{"formula": "Al₅Cu₆Ba", "sg": "I-42d", "xc": "r²SCAN", "bulk modulus [GPa]": 98}
{"formula": "ReScMgN₄", "sg": "Imma", "xc": "r²SCAN", "bulk modulus [GPa]": 183}
{"formula": "Sc₃GdS₆", "sg": "P2₁/m", "xc": "r²SCAN", "bulk modulus [GPa]": 82}
{"formula": "Na7Bi2Nb5O21", "sg": "R-3", "xc": "r²SCAN", "bulk modulus [GPa]": 81}
{"formula": "CdBe₄Po₄Te", "sg": "I-4", "xc": "r²SCAN", "bulk modulus [GPa]": 48}
{"formula": "CaSrTeSe", "sg": "P6₃mc", "xc": "r2SCAN+rVV10", "bulk modulus [GPa]": 44}
{"formula": "Cu₄Rh₂Cs₂P₅", "sg": "I4/mmm", "xc": "r²SCAN", "bulk modulus [GPa]": 57}
{"formula": "Zr2Cd3", "sg": "R-3m", "xc": "PBEsol", "bulk modulus [GPa]": 80}
{"formula": "CuN₂AsF₆", "sg": "P2₁2₁2₁", "xc": "r2SCAN+rVV10", "bulk modulus [GPa]": 13}
{"formula": "Ru₂ThY", "sg": "Amm2", "xc": "r²SCAN", "bulk modulus [GPa]": 87}
{"formula": "ZnAl3GeN5", "sg": "P21", "xc": "r²SCAN", "bulk modulus [GPa]": 202}
{"formula": "ThLa₃O₆I", "sg": "C2/m", "xc": "r²SCAN", "bulk modulus [GPa]": 61}
{"formula": "AlYSr₂Li₄SiN₆", "sg": "Cm", "xc": "r²SCAN", "bulk modulus [GPa]": 87}
{"formula": "Cr2VBO6", "sg": "P21/c", "xc": "r²SCAN", "bulk modulus [GPa]": 211}
{"formula": "CsRb₂Cu₃As₂O₈", "sg": "R-3m", "xc": "r²SCAN", "bulk modulus [GPa]": 26}
{"formula": "InRb₃Sb₂", "sg": "Ibam", "xc": "r2SCAN+rVV10", "bulk modulus [GPa]": 14}